Computed values

BaCu2As4 (Fddd) | r²SCAN | unscreened Drude plasma frequency ħω_p: 2.10 eV | minimum Drude plasma frequency over polarization directions: 2.00 eV | energy of the lowest-lying plasmon: 13.80 eV | αs (opaque sample): 58 % | daylight transmission at 10 nm thickness: 31 % | width of the energy range where the principal components of Re ε differ in sign: 0.00 eV
monoclinic C₁₀H₂₄N₂O₂ (#4) | HSE06 | theoretical energy gap: 6.25 eV
Ca2LaMn4AmO12 (Pm) | r2SCAN+U | per-atom electron population of the occupied Am(6d) states: 1.2 | DOS-weighted average of E − EF over occupied Am 6d states: -4.41 eV | per-atom electron population of the occupied Am(5f) states: 6.1 | DOS-weighted average of E − EF over occupied Am 5f states: -0.96 eV | per-atom electron population of the occupied O(2p) states: 5.0 | DOS-weighted average of E − EF over occupied O 2p states: -3.77 eV
monoclinic cesium lanthanum double tungstate (#15) | r²SCAN | mean net atomic charge of Cs from Bader analysis: 0.88 e | mean net atomic charge of La from Bader analysis: 2.28 e | mean net atomic charge of W from Bader analysis: 3.06 e | mean net atomic charge of O from Bader analysis: -1.16 e
triclinic NiCr₁₁S₁₆ (#2) | r²SCAN | C11: 160 GPa | C12: 55.0 GPa | C13: 39.4 GPa | C22: 123 GPa | C23: 54.1 GPa | C33: 153 GPa
Hg3In4Cl4 (Amm2) | HSE06 | theoretical energy gap: 0.93 eV
trigonal CaMn(PO₄)₂ (#147) | r2SCAN+U | linear pressure coefficient of Eg: 31.1 meV/GPa | theoretical derivative of the band gap with respect to ln V: -2.19 eV | theoretical hydrostatic deformation potential of the lowest direct gap (dE/d ln V): -2.67 eV | logarithmic volume derivative of the magnetic moment: 0.22 | bulk modulus −V(∂P/∂V): 70.4 GPa
monoclinic Fe₃Ni₈ (#12) | r²SCAN | per-atom electron population of the occupied Fe(3d) states: 6.6 | DOS-weighted average of E − EF over occupied Fe 3d states: -3.43 eV | per-atom electron population of the occupied Ni(3d) states: 8.8 | DOS-weighted average of E − EF over occupied Ni 3d states: -2.31 eV
MnCu3 (Pmmn) | r²SCAN | net magnetic moment μ: 1.01 Bohr magnetons per atom
Cs8In2O7 (P21/c) | r2SCAN+rVV10 shifted to the HSE06 gap | static index of refraction (electronic only): 1.85 | electronic part of the relative permittivity (εel): 3.41 | n(589 nm): 1.90 | double refraction at long wavelengths: 0.023 | birefringence value (Δn) at λ = 589 nm: 0.029 | constringence: 22
rhombohedral NaSn₄(PO₄)₃ (#161), 119Sn Mössbauer spectrum | r²SCAN | site-averaged isomer shift δIS (CaSnO₃ or SnO₂ reference): 3.02 mm/s
La6IrO12 (R-3) | r²SCAN | E(VB) − E(VB−1) in the spin channel of the valence-band maximum: 0.00 eV